Computed values

Calculations on Cl substituting for Ni at the coincidence interface of Si-terminated NiSi2(111) with O-terminated α-quartz SiO2(0001) (one impurity atom per 0.88 nm², near-coincidence match of 7:4 surface cells, in-plane rotation 19.1°, misfit accommodated by straining SiO2 2.4% and 2.4%) with r²SCAN (remark: not checked against measurements; an idealized interface, with no sites tried inside the SiO2; the partner has distorted; a lower, rearranged form isn't counted; the conductor would break within itself first; the bare oxygen-rich face may have a lower form) yield a free-surface segregation energy from a substitutional site in bulk NiSi2 (negative if bound) (solute on the NiSi2 fracture surface) of -7.25 eV.